Computed values

| compound | case | functional | remark | result |
|---|---|---|---|---|
| α-cristobalite SiO2(101) with 4.9 single silanols per nm² | band of the O-H stretch of OH bonded to Si (the lower in wavenumber of 2 such; one mode per cell) at the reacting site after the step O-SiMe3* + Si2Cl6 → O-Si(SiCl3)Cl2* + SiMe3Cl (earlier: SiMe3(NMe2) binds at O-H and loses NMe2 as HNMe2; SiCl3 = trichlorosilyl), 1.6 nm² cell | r2SCAN+rVV10 | not checked against measurements; the product may have lower forms | infrared intensity per cell for polarization perpendicular to the surface 4.9 km/mol |
| clean Si(111) 2×2 adatom reconstruction | band of the Si-Si stretch of SiH2 bonded to two Si (mixed with the Si-Si stretch of SiH3 bonded to Si; one mode per cell) at the reacting site after the step Si2H6(g) → Si2H5* + H* (at an adatom and the nearest rest atom (bare Si and bare Si)), lateral cell size 1.5 nm² | DFT-PBEsol | not checked against measurements; the product may have lower forms; rough, from few k-points | integrated IR absorption intensity per cell, summed over both in-plane polarisations 10 km/mol |
| NH2/NH-terminated β-Si3N4(0001) (6.0 NH2 nm⁻², 6.0 NH nm⁻²) | band of the N-H stretch of weakly hydrogen-bonded NH bonded to two Si (2 modes per cell) at the reacting site after the step N-H* + N-Hf(NH2)3* → (N)2Hf(NH2)2* + NH3 (earlier: HfCl4 binds at N-H and loses Cl as HCl, then NH3 replaces the grafted group's Cl with NH2, releasing HCl (three times)), lateral cell size 1.5 nm² | DFT-PBEsol | not checked against measurements; the product may have lower forms; rough, from few k-points | integrated IR absorption intensity per cell, summed over both in-plane polarisations 760 km/mol |